With r2SCAN meta-GGA, we obtain for Zr3Ti2N5 [C2/m, #12] an electronic DOS in a window of about ±0.4 eV centered on the Fermi energy of 0.373 states/eV per atom. With HSE06 hybrid DFT, we obtain for the point defect P(N) (next to 1 Cr) in LaZr2CrN4 [P21/m, #11] (1 in 16) an electronic DOS in a window of about ±0.4 eV centered on the Fermi energy of 0.219 states/eV per atom, a degree of spin polarisation around EF of -31.37 %, a total magnetic moment per cell of 12.51 μB and a largest atomic spin magnetic moment of 2.647 μB. With r2SCAN+SOC, we obtain for the point defect Cd(Mg) in Mg2Sc6CO [Fm-3m, #225] (1 in 6) an electronic DOS in a window of about ±0.4 eV centered on the Fermi energy of 0.760 states/eV per atom. Calculations on D022 TaAl3 with vdW-DF3-opt1 yield an electronic DOS in a window of about ±0.4 eV centered on the Fermi energy of 0.192 states/eV per atom. Calculations on the point defect Ag(Au) in Au2Bi3 [P63/mmc, #194] (1 in 12) with HSE06 hybrid DFT yield an electronic DOS in a window of about ±0.4 eV centered on the Fermi energy of 0.333 states/eV per atom. Calculations on the point defect V(Se)^0 (site 2 of 4) in NbWMo2Se8 [Imm2, #44] (24-atom cell) with HSE06 hybrid DFT (remark: doubtful: the cell's symmetry or starting geometry may have kept it from a lower structure) yield an electronic DOS in a window of about ±0.4 eV centered on the Fermi energy of 0.223 states/eV per atom. With HSE06+D3(BJ), we obtain for the point defect Sb(Se) (site 1 of 6) in TaWSSe3 [Cm, #8] (1 in 12) an electronic DOS in a window of about ±0.4 eV centered on the Fermi energy of 0.199 states/eV per atom. With DFT (PBEsol), we obtain for the point defect Sc(Ca) in CaFeO2Cl [C2/m, #12] (1 in 6) (remark: not the ground state) an electronic DOS in a window of about ±0.4 eV centered on the Fermi energy of 0.354 states/eV per atom, a degree of spin polarisation around EF of -58.15 %, a total magnetic moment per cell of 23 μB and a largest atomic spin magnetic moment of 3.503 μB. Calculations on the point defect N(O) (site 2 of 2) in Cs4O5At [I4, #79] (1 in 15) with DFT-LDA yield an electronic DOS in a window of about ±0.4 eV centered on the Fermi energy of 0.280 states/eV per atom. With optB88-vdW, we obtain for the point defect H(i)^0 in Ba2SnBi2 [P4/mbm, #127] (30-atom cell) an electronic DOS in a window of about ±0.4 eV centered on the Fermi energy of 0.469 states/eV per atom. With SCAN, we obtain for the point defect N(i)^0 in ZrPd2Si2 [I4/mmm, #139] (25-atom cell) an electronic DOS in a window of about ±0.4 eV centered on the Fermi energy of 0.417 states/eV per atom. Calculations on the point defect V(Sn)^0 in RuRhZnSn [F-43m, #216] (32-atom cell) with r2SCAN meta-GGA yield an electronic DOS in a window of about ±0.4 eV centered on the Fermi energy of 0.612 states/eV per atom. Calculations on TaPd2Cu [I4/mmm, #139] with HSE06 hybrid DFT yield an electronic DOS in a window of about ±0.4 eV centered on the Fermi energy of 0.417 states/eV per atom. Calculations on the point defect Ga(Zn) (14-fold site) in Y4FeZn3 [P4/mmm, #123] (1 in 12) with HSE06 hybrid DFT (remark: doubtful: the cell isn't fully relaxed) yield an electronic DOS in a window of about ±0.4 eV centered on the Fermi energy of 0.623 states/eV per atom, a degree of spin polarisation around EF of -5.36 %, a total magnetic moment per cell of 5.824 μB and a largest atomic spin magnetic moment of 2.855 μB. With optB86b-vdW, we obtain for the point defect P(C) (site 5 of 5) in Si6C5Ge [Pm, #6] (20% P) an electronic DOS in a window of about ±0.4 eV centered on the Fermi energy of 0.144 states/eV per atom. Calculations on the point defect Ta(Hf) in Hf2InC MAX phase [P63/mmc, #194] (6.25% Ta) with DFT-LDA yield an electronic DOS in a window of about ±0.4 eV centered on the Fermi energy of 0.277 states/eV per atom.